r²SCAN gives an O atom (bonded to 2 In and 1 Ga; 3.89 Å from the defect) at interstitial H (charge -1; as H on metal; nearest metals Zn at 1.8 Å, In at 1.8 Å, Zn at 3.2 Å, Ga at 3.4 Å and Ga at 3.7 Å) in amorphous oxide with a metal composition of In:Ga:Zn = 4:1:1 (remark: not checked against measurements; a learned potential made the glass; usually not the lowest form at this charge; includes a lasting rearrangement of the glass; without the cell's charged background, about 0.2 eV higher per unit of positive charge; with the core hole its sign may differ) an initial-state O 1s core-level binding energy shift relative to the O average in the defect-free film of 0.24 eV and an O 1s BE shift (initial state only, same atom, defective minus pristine) of 0.04 eV.
GGA-PBEsol predicts that N at a vacancy of Ni near Ni on Al's site in cubic AlNi (Pm-3m) (remark: not checked against measurements) has a formation energy above that of the most favorable N site, at the Ni-rich extreme where the formation energy of a native defect falls to zero of 0.02 eV, a formation energy above that of the most favorable N site, at the Al-rich extreme where the formation energy of a native defect falls to zero of 1.95 eV and a formation energy above that of the most favorable N site, for chemical potentials at the middle of their allowed range of 0.95 eV.
r2SCAN+rVV10 + harmonic transition-state theory on rescaled rev-vdW-DF2 geometries and vibrations gives outward diffusion of N at the Al-terminated γ-TiAl(110) surface (indices of the four-atom cell, the most weakly bound atom of an adsorbed layer of 4.4 N atoms/nm² (3 per cell), with the others left on the surface, from its most stable site up to 2.15 Å deep to that on the surface) (remark: not checked against measurements; the slab may have a lower magnetic state; the shallow and deep sites lie at nearly one depth) a log₁₀ rate constant (s⁻¹) at 200 °C of -7.0, a log₁₀ rate constant (s⁻¹) at 300 °C of -3.5 and a log₁₀ rate constant (s⁻¹) at 400 °C of -1.0.
HSE06-D3(BJ)//r2SCAN+rVV10 with a ωB97M-V cluster correction gives the reaction O-H* + Si(OEt)4 + H2O → O-Si(OEt)3* + EtOH + H2O (first ligand exchange) on α-cristobalite SiO2(101) with a single-silanol density of 4.9 nm⁻² (periodic cell with a 1.63 nm² cross section) (remark: not checked against measurements) an Eco-ads (both molecules, before reaction), negative if bound of -2.06 eV, an overall reaction energy ΔE (isolated reactants → isolated products) of -0.92 eV, a reaction energy from isolated reactants to adsorbed products (before desorption) of -2.00 eV and a desorption energy of the two gas-phase products of 1.08 eV.
r2SCAN-D4//ωB97X-D3(BJ) predicts that the SiH2N(CH3)2 + CHF3 abstraction channel of the gas-phase SiH3N(CH3)2 + CF3 reaction (remark: the same calculation in ωB97M-V missed its lab check on activation energies) has a ΔH‡(298 K) relative to separated reactants on the doublet surface of -2.6 kJ mol⁻¹.
HSE06 ΔSCF on r2SCAN+rVV10 geometries gives a surface O atom (bonded to H and 3 La, and to Hf of the adsorbate; donating an H bond to O; 0.1 Å below the adsorbate-free surface's top heavy atom) beside the adsorbed product of the step O-Hf(NMe2)3* + H2O → O-Hf(NMe2)2(OH)* + HNMe2 (earlier: Hf(NMe2)4 binds at O-H and loses NMe2 as HNMe2) on hydroxylated hexagonal La2O3(0001) (10.0 OH/nm²) (adsorbed at a surface density of 0.83 × 10¹⁴ per cm²) (remark: its lab check passed, but had no case like this; one of several forms of this termination; the surface is metastable, as it has a lower form; the substrate's O line converged slowly; the product may have lower forms; a little less sure, as it converged slowly) an O 1s chemical shift referenced to the substrate's own O 1s line of 2.20 eV.
r²SCAN gives the N-H pair (N_O–H_i) in cubic In2O3 (total magnetic moment 1 μB for q = +3 and 0 μB for q = +2, metastable configuration at q = +3) (remark: it has rearranged away from the named sites; one charge is never the lowest (negative U); the pair isn't bound at some charges; one charge would lose its carrier to a band; the host also self-traps holes; such energies were too low in their lab check) a vertical absorption energy for exciting a valence band electron to the defect at charge +3 of 1.08 eV.
r²SCAN gives an O atom (bonded to 1 Ga and 2 Zn; 3.78 Å from the defect) at interstitial H (charge +1; as a hydroxyl; nearest metals Zn at 2.4 Å, Ga at 2.5 Å, Ga at 2.8 Å, Ga at 2.8 Å and Ga at 2.9 Å) in amorphous Ga-Zn oxide (Ga:Zn = 2:1) (remark: such values missed their lab check; a learned potential made the glass; includes a lasting rearrangement of the glass; the sign means little, as η is near 1) an oxygen-17 quadrupolar coupling C_Q of 3.87 MHz and a quadrupole asymmetry parameter η of 0.92.
PBE0-D3(BJ) on r2SCAN+rVV10 geometries gives the reaction Si-O + NH3 → Si-NH2 + H-O of one molecule with one Si-O bond in glassy Zn2SiO4 (at the bond with the lowest-energy activated complex found) (remark: barely checked against measurements; a learned potential made the glass; probably about 0.2 eV too low, to judge by coupled cluster on molecules; the search is unsure in glasses with a metal; includes the molecule's move from another atom, where it may react more easily) a barrier to reaction from the molecule's energetically most favourable state beside the bond of 1.08 eV.
HSE gives Al on Si's site next to N on O's site in Si2N2O (Cmc21) (charge 0, spin 1, about C1 symmetry, nucleus: N with 2 Si at 1.69 Å and 1 Al at 1.79 Å, 2.89 Å from the atom with the most spin, mean of 2 alike) a smallest-magnitude principal value of the ¹⁴N hyperfine tensor of 1.84 MHz, a principal component of A(¹⁴N) with the second-largest magnitude of 1.95 MHz, a ¹⁴N HFC tensor principal value of greatest magnitude of 6.40 MHz and a core spin-polarisation contribution to the ¹⁴N Fermi contact term of -1.34 MHz.
harmonic transition-state theory on optB88-vdW//rev-vdW-DF2 gives the reaction Ir(C2H4)2(Cp)* → Ir(C2H4)2* + (Cp)* on Ir(111) precovered with 1.2 (Cp) per nm² (simulation cell of 1.61 nm² in the surface plane) (remark: the same calculation in rev-vdW-DF2 missed its lab check on clean surfaces' barriers; any barrier to entering the layer is left out; DFT didn't follow the whole path; may be too fast, as any rise to the separated fragments isn't counted) a log10 of the probability of reaction per impinging gas molecule at 300 °C, provided the layer does not block it of -5.4.
rev-vdW-DF2 predicts that gaseous NbC13H31O5, the monomer of Nb2(OiPr)8(OMe)2 (from the crystal with space group P-1, 1 formula unit per primitive cell, hypothetical packing copied from the Ta analogue) has a total dipole moment μ_tot of 0.86 D and a lowest vibrational frequency in the harmonic approximation of 11 1/cm.
transition-state theory on r2SCAN+rVV10 predicts that one H2O molecule in glassy TiSi2O6 (at one cell's bottleneck, in a ring of 4 Ti, 5 Si and 9 O atoms, centred 1.92 Å from the nearest atom of the undisturbed glass, closest contact H to O 2.21 Å) (remark: not checked against measurements; a learned potential made the glass; may hold only below about 10^-4 Pa; a lower path may be missing; uncertain by an order of magnitude or more; a real film may be far more permeable) has a log_10 of the 25 °C dilute-gas permeability through that cell, expressed in mol s⁻¹ m⁻¹ Pa⁻¹ of -15.4.
transition-state theory on HSE06-D3(BJ)//r2SCAN+rVV10 predicts that the reaction H* + H* → H2(g) (recombinative desorption) at two bonded surface atoms (Ga-H and Sb-H) on otherwise clean GaAs(110) surface (1.35 nm² slab cell) (remark: r2SCAN+rVV10 missed its lab check on barriers) has a log k (base 10, s⁻¹), 400 °C of 4.9, a log k (base 10, s⁻¹), 550 °C of 6.4 and a log k (base 10, s⁻¹), 700 °C of 7.4.
RPBE//rev-vdW-DF2 predicts that the reaction Mo((CH3)3CN)2(N(CH3)2)2* → Mo(CH3C(CH2)(CH3)N)((CH3)3CN)(N(CH3)2)2* + H* on Mo(110) precovered with 9.1 CO per nm² (1.75 nm² cell) (remark: the barrier may be far too high, as the path may not begin at the reactant's lowest pose) has an ETS relative to the gas-phase reactant of 3.29 eV.
HSE06-D3(BJ)//r2SCAN+rVV10 gives the etch step *Ga + *OH + HCl(g) → *Ga-Cl + H2O(g) (HCl turning OH into H2O) on GaAs(110) passivated by one OH on each outermost Ga and one H on each outermost As (lateral cell area of 1.35 nm²) (remark: not checked against measurements; a higher saddle may lie on the way; the saddle covers only a later part of the step; the surface is metastable, as it has a lower form) a barrier height measured from the initial state of the reaction path of 0.10 eV, a relative energy of the transition state, with the separated reactants as zero of -0.82 eV and a max_(i<j) (Ej − Ei) along the reaction path, including desorption of 0.51 eV.
GGA-PBEsol predicts that the vanadium interstitial in 3C-SiC (at the lowest point of the migration energy curve) (remark: a rival form or path lies close; not checked against measurements) has a lowest principal value of the force dipole tensor at defect charge q = +2, Fermi level at the top of the valence band (positive when it dilates the crystal) of 15.8 eV, a P2 (principal elastic dipole components ordered P1 ≤ P2 ≤ P3, positive = expansive), q = +2, EF = E_VBM of 20.0 eV and a largest principal elastic dipole component, q = +2, Fermi level referenced to and set at the VBM (positive sign for lattice dilation) of 20.0 eV.
HISS gives fluorine on the nitrogen site near the Al2O3/GaN(0001) interface (Al2O3/GaN interface 1, gallium-polar (0001) orientation of the GaN, 0.4 Å into the GaN) (remark: one site in one model; a metastable level in HSE06; the same calculation in HSE06 missed its lab check) a defect transition level (+2/+1) above EV of GaN of 3.09 eV.
HSE predicts that interstitial O near the interface of amorphous HfO2 on amorphous In2O3 (5.0 Å into the amorphous In2O3 from interface 2, bonded to 2 In + 1 O at charge +2, bonded to 3 In at charge -2) (remark: one site in one model; one charge is only metastable; the glass itself may hold the carrier; includes a wider rearrangement of the stack; the defect moves or rebonds away from this site; not converged with the cell's size; this method missed its lab check; includes rebonding) has an offset ΔQ of the potential energy minima in the configuration coordinate diagram, 0/-2 of 18.9 amu^½ Å.
rev-vdW-DF2 predicts that AlCl adsorbed on the η2-phase CuAl (001) surface, Al/Cu-terminated, in the b < c < a cell setting (simulation cell of 1.23 nm² in the surface plane) (remark: not checked against measurements; at best metastable in rev-vdW-DF2) has a mean energy of adsorption per adsorbed species at 9.7 nm⁻² (more negative = stronger binding, zero = unbound) of -1.90 eV.
GGA-PBEsol gives the Mg interstitial in zincblende GaSb (net charge +2 e) (remark: the host's gap nearly or wholly closes in this functional) a force constant k of the Mg–Ga stretch (4 nearest Ga atoms) of 2.1 eV/Å² and a force constant k of the Mg–Sb stretch (6 nearest Sb atoms) of 1.1 eV/Å².
r²SCAN predicts that N on As's site at the As core of the 90° Shockley partial in BAs (F-43m) (Burgers vector 1/6⟨112⟩, line along ⟨110⟩, glide plane (111), core structure: glide set, with the double-period reconstruction, one defect per 13.5 Å of line) (remark: this method missed its lab check in Si; the clean dislocation would itself be charged; includes the potential of a charged line, which depends on the cell) has a defect–dislocation binding energy (>0 attractive), Fermi level 46% up the band gap, core charge -2, bulk charge 0 of 2.83 eV.
RPBE//rev-vdW-DF2 predicts that the fragmentation of adsorbed Al(CH2CHCH2)Cl2 into AlCl2 and CH2CHCH2 adspecies on Al-terminated Ni2Al3(10-11) has an activation energy from the adsorbed reactant of 0.41 eV and an ETS relative to the gas-phase reactant of -1.19 eV.
optB88-vdW//rev-vdW-DF2 gives Co(Me-amd)2 adsorbed on Si-terminated CoSi2(111) precovered with 6.1 Co per nm² (1.49 nm² cell, Me-amd: N,N'-dimethylacetamidinate) (remark: the same calculation in rev-vdW-DF2 missed its lab check on clean surfaces; it binds differently on the clean surface) a change in adsorption energy relative to the clean surface (positive = weaker binding) of -0.05 eV.